Simulation summary

cubic SrF2 (111)/hexagonal WN (10-10); r2SCAN+rVV10 (remark: this method missed its lab check); static dielectric constant κ of the film's parent bulk crystal perpendicular to the interface: 6.49; bulk ε∞,zz of the film material (z along the film normal): 2.18
monoclinic La2Si2O7 (001)/cubic Pt (100); r2SCAN+rVV10 (remark: this method missed its lab check); static dielectric constant κ of the film's parent bulk crystal perpendicular to the interface: 10.7; bulk ε∞,zz of the film material (z along the film normal): 3.27
tetragonal LaOBr (001)/hexagonal Ti (0001); r2SCAN+rVV10 (remark: this method missed its lab check); static dielectric constant κ of the film's parent bulk crystal perpendicular to the interface: 11.1; bulk ε∞,zz of the film material (z along the film normal): 4.27
Pnma YScO3(001) on Pm-3m FeCo(110); r2SCAN+rVV10 (remark: this method missed its lab check); static dielectric constant κ of the film's parent bulk crystal perpendicular to the interface: 23.9; bulk ε∞,zz of the film material (z along the film normal): 4.44
Fm-3m ZrO2(111) on P63/mmc Co(0001); r2SCAN+rVV10 (remark: this method missed its lab check); static dielectric constant κ of the film's parent bulk crystal perpendicular to the interface: 37.8; bulk ε∞,zz of the film material (z along the film normal): 5.33
tetragonal ZrO2 (100) (distorted by relaxation)/cubic Ag (110); r2SCAN+rVV10 (remark: this method missed its lab check); static dielectric constant κ of the film's parent bulk crystal perpendicular to the interface: 65.0; bulk ε∞,zz of the film material (z along the film normal): 5.29
trigonal Ca(OH)2 (0001)/cubic Ni (111); r2SCAN+rVV10 (remark: this method missed its lab check); static dielectric constant κ of the film's parent bulk crystal perpendicular to the interface: 4.34; bulk ε∞,zz of the film material (z along the film normal): 2.49
trigonal La2O3 (0001)/hexagonal Ru (0001); r2SCAN+rVV10 (remark: this method missed its lab check); static dielectric constant κ of the film's parent bulk crystal perpendicular to the interface: 24.9; bulk ε∞,zz of the film material (z along the film normal): 4.42
cubic MgO (100)/cubic Rh (100); r2SCAN+rVV10 (remark: this method missed its lab check); static dielectric constant κ of the film's parent bulk crystal perpendicular to the interface: 9.38; bulk ε∞,zz of the film material (z along the film normal): 3.01
trigonal SiO2 (10-10)/hexagonal MoN (11-20); r2SCAN+rVV10 (remark: this method missed its lab check); static dielectric constant κ of the film's parent bulk crystal perpendicular to the interface: 4.51; bulk ε∞,zz of the film material (z along the film normal): 2.43
cubic C (111)/W (111) [Im-3m]; r2SCAN+rVV10 (remark: this method missed its lab check); static dielectric constant κ of the film's parent bulk crystal perpendicular to the interface: 5.79; bulk ε∞,zz of the film material (z along the film normal): 5.79
monoclinic La2Si2O7 (011) (distorted by relaxation)/cubic Rh (110); r2SCAN+rVV10 (remark: this method missed its lab check); static dielectric constant κ of the film's parent bulk crystal perpendicular to the interface: 11.3; bulk ε∞,zz of the film material (z along the film normal): 3.26
cubic ZrO2 (110)/cubic Ni (110); r2SCAN+rVV10 (remark: this method missed its lab check); static dielectric constant κ of the film's parent bulk crystal perpendicular to the interface: 37.8; bulk ε∞,zz of the film material (z along the film normal): 5.33
rhombohedral AlF3 (10-14)/tetragonal TiAl (101); r2SCAN+rVV10 (remark: this method missed its lab check); static dielectric constant κ of the film's parent bulk crystal perpendicular to the interface: 4.94; bulk ε∞,zz of the film material (z along the film normal): 1.98
TiO2 (100) [P42/mnm]/tetragonal RuO2 (100); r2SCAN+rVV10 (remark: this method missed its lab check); static dielectric constant κ of the film's parent bulk crystal perpendicular to the interface: 311; bulk ε∞,zz of the film material (z along the film normal): 6.61
Pm-3m BaZrO3(100) on P63/mmc Ru(10-10); r2SCAN+rVV10 (remark: this method missed its lab check); static dielectric constant κ of the film's parent bulk crystal perpendicular to the interface: 50.1; bulk ε∞,zz of the film material (z along the film normal): 4.51